Simulation summary

rutile titanium dioxide (P42/mnm), gold replacing titanium (Au(Ti)), net spin moment of 1 μB for the 0 charge state and 0 μB for the -1, metastable (not ground-state) structure at 0 and -1 by HISS (remark: one charge is never the lowest (negative U); depends on the cell's size; a lower state was found; this method missed its lab check) → transition level above valence band (0/-1) 1.88 eV, transition level below conduction band (0/-1) 2.28 eV
2H-molybdenum diselenide, bismuth replacing molybdenum (Bi(Mo)) by G0W0@r2SCAN + r2SCAN+rVV10 relaxation energies (remark: not converged with the cell's size; spin-orbit coupling matters here, and is left out; not checked against measurements) → transition level above valence band (0/-1) 0.47 eV
YAG (YAG), calcium replacing yttrium (Ca(Y)) by HSE06 (remark: a lower state may be missing; the host's gap may be too narrow; not checked against measurements) → transition level above valence band (+1/-1) 0.77 eV, transition level below conduction band (+1/-1) 5.51 eV
corundum (alumina), silver in an interstitial position (Ag(i)), total magnetization (μB): 2 for q = +3, 1 for q = +2 by HISS (remark: the same atoms are lower as another defect; this method missed its lab check) → transition level above valence band (+3/+2) 1.46 eV, transition level below conduction band (+3/+2) 7.98 eV
bixbyite indium oxide, complex formed by an indium-site vacancy and tin replacing indium (V(In)–Sn(In)), 6-fold O-coordinated In site (mean distance 2.18 Å) and 6-fold O-coordinated In site (mean distance 2.19 Å), total magnetic moment 1 μB for q = -1 and 0 μB for q = -2, metastable configuration for q = -2 by HSE06 (remark: one charge is never the lowest (negative U)) → transition level above valence band (-1/-2) 1.60 eV, transition level below conduction band (-1/-2) 1.01 eV
rhombohedral yttrium oxyfluoride, cadmium replacing yttrium (Cd(Y)) by DD-RSH-CAM (remark: the carriers may be the host's own; a charge may not be stable; the host's gap may be too wide; this method missed its lab check) → transition level above valence band (-1/-3) 7.43 eV, transition level below conduction band (-1/-3) 1.09 eV, transition level above valence band (-3/-4) 7.86 eV, transition level below conduction band (-3/-4) 0.66 eV
Mg3CdTe4 (P-43m), sodium replacing cadmium (Na(Cd)), ordered alloy by HSE06 (remark: spin-orbit coupling matters here, and is left out; not converged with the cell's size; a lower state may be missing; a charge may not be stable; the host's gap may be too narrow; not checked against measurements) → transition level above valence band (+1/0) 0.11 eV, transition level below conduction band (+1/0) 2.65 eV, transition level above valence band (0/-1) 0.31 eV, transition level below conduction band (0/-1) 2.44 eV
beta-silicon nitride, carbon replacing silicon (C(Si)), total magnetization (μB): 1 for q = -1, 0 for q = -2 by HSE06 (remark: one charge is never the lowest (negative U)) → transition level above valence band (-1/-2) 4.19 eV, transition level below conduction band (-1/-2) 1.58 eV
monoclinic HfO2 (P21/c), Sn on Hf's site next to Y on Hf's site, in its lowest form at each charge by HSEsol (remark: not checked against measurements) → transition level above valence band (+1/0) 0.21 eV, pressure coefficient of the transition level's height above the valence band (+1/0) -3 meV/GPa, pressure coefficient of the transition level's depth below the conduction band (+1/0) 14 meV/GPa
stibnite antimony trisulfide (Pnma), germanium replacing antimony (Ge(Sb)), at the 4c position, 5 × S at ⟨d⟩ = 2.70 Å by r2SCAN+rVV10 with HSE06 band edges (remark: this method missed its lab check) → transition level above valence band (+1/-1) 0.68 eV, transition level below conduction band (+1/-1) 1.15 eV
BiSbTe3 (P2/m), cadmium replacing antimony (Cd(Sb)), ordered alloy by r2SCAN+rVV10 with HSE06 band edges + a hydrogenic model with r2SCAN's band mass (remark: an unsure finite-size correction; spin-orbit coupling matters here, and is left out; this method missed its lab check) → transition level above valence band (0/-1) 0.00 eV, transition level below conduction band (0/-1) 0.60 eV
GaP (gallium phosphide), ruthenium replacing gallium (Ru(Ga)), lowest-energy configuration for each charge state by DD-r2SCAN (remark: the spin is unsure; not checked against measurements) → transition level above valence band (0/-1) 1.41 eV, pressure coefficient of the transition level's height above the valence band (0/-1) 5 meV/GPa, pressure coefficient of the transition level's depth below the conduction band (0/-1) -23 meV/GPa
2H-molybdenum ditelluride (P63/mmc), nitrogen in an interstitial position (N(i)) by HSE06 (remark: a lower state may be missing; this method missed its lab check) → transition level above valence band (+1/0) 0.37 eV, transition level below conduction band (+1/0) 0.84 eV
cubic boron nitride, tantalum in an interstitial position (Ta(i)) by DD-RSH-CAM (remark: a lower state may be missing; not converged with the cell's size; spin-orbit coupling matters here, and is left out; less sure for a partly filled d or f shell; the guest may have taken a host atom's site; this method missed its lab check) → transition level above valence band (+1/0) 4.04 eV, transition level below conduction band (+1/0) 2.50 eV, transition level above valence band (0/-1) 5.87 eV, transition level below conduction band (0/-1) 0.67 eV
MgO (magnesium oxide), iron replacing magnesium (Fe(Mg)), total magnetization (μB): 5 for q = +1, 4 for q = 0 by HSE06 → transition level above valence band (+1/0) 2.99 eV, transition level below conduction band (+1/0) 3.55 eV
MgZn3Se4 (P-43m), Sr on Mg's site, an ordered alloy by HSE06 (remark: a charge may not be stable; the host's gap may be too narrow) → transition level above valence band (+2/0) 0.02 eV, transition level below conduction band (+2/0) 2.62 eV
GaAs (gallium arsenide), bismuth replacing gallium (Bi(Ga)), total magnetization (μB): 0 for q = +2, 1 for q = +1 by DD-r2SCAN → transition level above valence band (+2/+1) 0.26 eV, transition level below conduction band (+2/+1) 1.09 eV
zinc blende ZnS, ruthenium in an interstitial position (Ru(i)) by G0W0@r2SCAN + r2SCAN relaxation energies (remark: a lower state may be missing; less sure for a partly filled d or f shell; a charge may not be stable; the host's gap may be too narrow; not converged with the cell's size; not checked against measurements) → transition level above valence band (-1/-2) 3.71 eV
Ge (germanium), complex formed by fluorine in an interstitial position and a germanium vacancy (F(i)–V(Ge)), lowest-energy configuration for each charge state by r²SCAN (remark: the spin is unsure) → transition level above valence band (0/-1) 0.14 eV, pressure coefficient of the transition level's height above the valence band (0/-1) 7 meV/GPa, pressure coefficient of the transition level's depth below the conduction band (0/-1) 39 meV/GPa
tetragonal strontium titanate, platinum replacing titanium (Pt(Ti)), total magnetization (μB): 1 for q = +1, 0 for q = 0 by HISS (remark: depends on the cell's size; the host itself traps this carrier about as well; may include a distortion of the host itself; this method missed its lab check) → transition level above valence band (+1/0) 0.81 eV, transition level below conduction band (+1/0) 3.25 eV
GaN (gallium nitride), complex formed by oxygen replacing nitrogen and lithium replacing gallium (O(N)–Li(Ga)), total magnetization (μB): 1 for q = 0, 0 for q = -1 by r²SCAN (remark: this method missed its lab check) → transition level above valence band (0/-1) 0.29 eV, transition level below conduction band (0/-1) 2.07 eV
C (carbon) (Fd-3m), nitrogen–vacancy centre (V(C)–N(C)), total magnetization (μB): 0 for q = +1, 1 for q = 0 by HSE06 (remark: may be a broken-symmetry spin state) → transition level above valence band (+1/0) 0.87 eV, transition level below conduction band (+1/0) 4.43 eV
4H-silicon carbide, complex formed by chlorine replacing carbon and a carbon-on-silicon antisite (Cl(C)–C(Si)), C at the h site, Si at the k site, total moment 1 μB for q = +2 and 0 μB for q = +1, metastable geometry for q = +2 by HSE06 → transition level above valence band (+2/+1) 1.98 eV, transition level below conduction band (+2/+1) 1.16 eV
cubic yttrium oxide, bismuth replacing yttrium (Bi(Y)), yttrium site having 6 oxygen neighbours, mean distance 2.28 Å, excess of spin-up over spin-down worth 1 μB at charge -1 and 0 μB at charge -2, charge -1 relaxed to a metastable form by HISS (remark: one charge is never the lowest (negative U); this method missed its lab check) → transition level above valence band (-1/-2) 5.02 eV, transition level below conduction band (-1/-2) 1.40 eV